Calculations on the (100) Li2AgSb surface in Cmcm, #63 (12.1 Å film) with SCAN (remark: doubtful: it includes the strain energy of another functional's geometry) yield a surface energy σ of 0.42 J/m^2.
With DFT (PBE), we obtain for the (11-20) CaCuP surface in P6_3/mmc, #194 (4.0 Å film) a surface energy σ of 1.00 J/m^2.
With PET-OMat-S (machine-learned potential), we obtain for the (110) LaIrP surface in I4_1md, #109 (7.3 Å film) a surface energy σ of 1.02 J/m^2.
Calculations on the (11-20) surface of wurtzite MgO in P63mc (6.6 Å film) with PET-OMat-S (machine-learned potential) yield a surface energy σ of 1.35 J/m^2. In the lab, MgO (Fm-3m) shows a mean surface energy of 1 J/m² (298 K, in vacuum).
Calculations on the (001) Nb2MoSi6 surface in C222, #21 (6.5 Å film) with DFT (PBEsol) yield a surface energy σ of 2.42 J/m^2.
Calculations on the (001) tetragonal WSi2 surface in I4/mmm, #139 (3.9 Å film) with DFT (PBE) (remark: doubtful: it includes the strain energy of another functional's geometry) yield a surface energy σ of 2.39 J/m^2.
With DFT (PBE), we obtain for the (10-10) hexagonal close-packed Al surface (9.8 Å film) a surface energy σ of 0.82 J/m^2. Measurements on Al (Fm-3m) find a mean surface energy of 1.08 J/m² (at the melting point).
With DFT (r2SCAN), we obtain for the (110) Pb2SnSe2Te surface in I4/mmm, #139 (6.1 Å film) (remark: doubtful: it includes the strain energy of another functional's geometry) a surface energy σ of 0.17 J/m^2.
Calculations on the (10-10) SiC surface in P6_3/mmc, #194 (7.4 Å film) with DFT (PBE) (remark: doubtful: it includes the strain energy of another functional's geometry) yield a surface energy σ of 2.95 J/m^2. As measured, SiC (phase not stated) has a mean surface energy of 2.8 J/m² (ceramic).
With PET-MAD-S 1.6 (machine-learned potential), we obtain for the (11-20) surface of TiTaCN in R3m (7.7 Å film) a surface energy σ of 3.36 J/m^2.
Calculations on the (110) surface of rock-salt ScN in Fm-3m (9.5 Å film) with PET-OMat-S (machine-learned potential) yield a surface energy σ of 2.57 J/m^2.
With PBE+rVV10L, we obtain for the (110) AuIn surface in P4/mmm, #123 (8.0 Å film) (remark: doubtful: it includes the strain energy of another functional's geometry) a surface energy σ of 0.59 J/m^2.
With PBEsol+D3(BJ), we obtain for the (100) Ga2AlAsSb2 surface in Imm2, #44 (6.4 Å film) (remark: doubtful: it includes the strain energy of another functional's geometry) a surface energy σ of 0.90 J/m^2.
With PBE+D4, we obtain for the (010) FeB-type LaSi surface in Pnma, #62 (7.9 Å film) (remark: doubtful: it includes the strain energy of another functional's geometry) a surface energy σ of 1.09 J/m^2.
With PET-OMat-S (machine-learned potential), we obtain for the (0001) hexagonal close-packed Ge surface (12.5 Å film) a surface energy σ of 0.37 J/m^2. As measured, Ge (Fd-3m) has a surface energy of 1.06 J/m² ({111} implied).
Calculations on the (010) ordered PtGe0.5Si0.5 surface in P2_1/m, #11 (5.5 Å film) with DFT-LDA (remark: doubtful: it includes the strain energy of another functional's geometry) yield a surface energy σ of 1.57 J/m^2.